Calculated properties

- Ga-Zn-O in the amorphous phase (Ga:Zn at. ratio 1:2), Zn atom (bonded to 4 O; 3.71 Å from the defect) at interstitial H (charge -1; as a hydroxyl; nearest metals Zn at 2.3 Å, Zn at 2.4 Å, Ga at 2.6 Å, Ga at 2.6 Å and Ga at 2.9 Å): LAK on r2SCAN geometries (remark: such values missed their lab check; a learned potential made the glass; metals trap two of the electrons, and in HSE06 such forms are almost never as stable as charge +1) zinc-67 quadrupolar coupling C_Q -17.6 MHz
- In-Zn-O in the amorphous phase (In:Zn at. ratio 1:3), O atom (bonded to 1 In and 3 Zn; to 2 In and 2 Zn without the defect; 3.49 Å from the defect) at interstitial H (charge +1; as a hydroxyl; nearest metals Zn at 2.3 Å, In at 2.5 Å, Zn at 2.7 Å, Zn at 2.7 Å and Zn at 2.8 Å): LAK on r2SCAN geometries (remark: such values missed their lab check; a learned potential made the glass; includes a lasting rearrangement of the glass) ¹⁷O quadrupole coupling constant (C_Q) 3.28 MHz